Calculated properties

crystal & system & theory & remark & result \\
\hline
near-interfacial oxygen vacancy in the Al₂O₃/Al₀.₂₅Ga₀.₇₅N(0001) system & 2.7 Å into the amorphous Al2O3 from interface 1, the Ga face, (0001), of Al0.25Ga0.75N against Al2O3, total charge +1, reaction: H in the O vacancy → the vacancy + H on a nearby anion & HISS + transition-state theory with a kT/h prefactor & one path at one site in one model; not checked against measurements & log10(k_forward [s⁻¹]), ZPE included, at 125 °C -19.4; log10(k_forward [s⁻¹]), ZPE included, at 400 °C -6.0; log10 k_−1 (k_−1 in s⁻¹, reverse step, ZPE-corrected) at 125 °C 10.0; log10 k_−1 (k_−1 in s⁻¹, reverse step, ZPE-corrected) at 400 °C 11.4 \\
normally bonded Si-Si pair near the interface between SiO₂ and the (001) face of Si₀.₇₅Ge₀.₂₅ constrained to the Si in-plane lattice parameter & 1.6 Å into the Si0.75Ge0.25 from interface 1, total charge 0, reaction: Si-Si + H2 → Si-H + H-Si & RPBE + transition-state theory with a kT/h prefactor & one path at one site in one model; the reactants have a lower arrangement; not checked against measurements & log10(k_forward [s⁻¹]), ZPE included, at 125 °C -4.6; log10(k_forward [s⁻¹]), ZPE included, at 400 °C 2.8 \\
substrate-free Hf₀.₅Zr₀.₅O₂ film 5 cation layers thick, cut parallel to the (111) plane of the monoclinic P21/c crystal & Hf and Zr in alternate planes, with 1 H2O taken up on each face per 49 Å² cell & r²SCAN+rVV10 & not checked against measurements & surface stress σs parallel to the 7.29 Å side of the cell (+ tensile, − compressive) 4.27 N/m; surface stress perpendicular to the 7.29 Å cell edge (tensile positive) 1.34 N/m; absolute value of the shear surface stress τxy with x parallel to the 7.29 Å lattice vector 0.80 N/m \\
bare (001)-oriented monoclinic HfO₂ surface & ordered monolayer of the phosphonic acid C10H6F17O3P (R-PO(OH)2 → RPO3H* + H*, R = 1H,1H,2H,2H-perfluorodecyl, H* on a surface anion), 3.79 molecules per nm², 1 per cell & r²SCAN+rVV10 on rev-vdW-DF2 geometries & this kind of calculation missed its lab check; such changes were mostly too negative; includes a rearrangement of the surface & work function change upon coating (vacuum level shift, no band bending) 0.13 eV \\
tetragonal P42/nmc HfO₂ with Mn substituting 6.25% of the cation sites and charge-compensating vacancies on 3.12% of the O sites & stress-free, one quasi-random Hf30Mn2O62 cell & r²SCAN+rVV10 & the tetragonal cell is distorted, and is tetragonal only on average & effective coordination number around Mn 5.5; mean bond length at Mn sites 2.168 Å; effective coordination number around Hf 6.7; mean bond length at Hf sites 2.131 Å; effective coordination number around O 3.4; mean bond length at O sites 2.135 Å \\
a free-standing (100) film of 6 cation layers cut from θ (C2/m) Al2O3 & indexed on a 11.8 × 2.9 × 5.6 Å cell, 2×1 cell, with 1 × (O added as a peroxide) on each face per 33 Å² cell & r²SCAN on r²SCAN+rVV10 geometries & not checked against measurements & surface energy γ (mean of both faces, relative to the crystal and free O2 at 0 K) 1.33 J m⁻²; excess energy over the bulk corundum-type α phase (space group R3̄c) and isolated O₂ at 0 K 280.8 meV per cation; energy of the crystal that it was cut from relative to the bulk α (corundum, R-3c) phase 54.6 meV per cation; peroxide formation energy per added O, referenced to the clean slab and O₂ (negative = exothermic) 1.094 eV; absolute electrostatic potential energy difference between the vacuum regions on either side of the slab 0.00 eV \\
CuCl2(001) & ligand transfer Cl* + HCOOH → HCOO* + HCl, which hands HCOO to a top Cu atom (originally bonded to 4 Cl), 1.67 nm² cell & transition-state theory on r²SCAN+rVV10 & this method missed its lab check on barriers; a lower magnetic state may exist; the saddle may be that of another motion & log10 of the reaction rate per free site (s⁻¹) from the gas at 1 Torr and 150 °C -19.3; log10 of the reaction rate per free site (s⁻¹) from the gas at 1 Torr and 250 °C -15.3; log10 of the reaction rate per free site (s⁻¹) from the gas at 1 Torr and 350 °C -12.6; log10 of the surface reaction rate constant in s⁻¹ at 150 °C, from the adsorbed state -11.5; log10 of the surface reaction rate constant in s⁻¹ at 250 °C, from the adsorbed state -7.2; log10 of the surface reaction rate constant in s⁻¹ at 350 °C, from the adsorbed state -4.2 \\
Si0.5Ge0.5(100)-(2×1), with one H on each dimer atom & band of the antisymmetric deformation of CH3 bonded to Si (6 modes per cell) at the reacting site after the step Si-H* + SiMe3(NMe2) → Si-SiMe3* + HNMe2, 1.2 nm² cell & rev-vdW-DF2 & not checked against measurements; one random arrangement of the alloy; the product may have lower forms & IR intensity per cell with the field normal to the surface 7.1 km/mol \\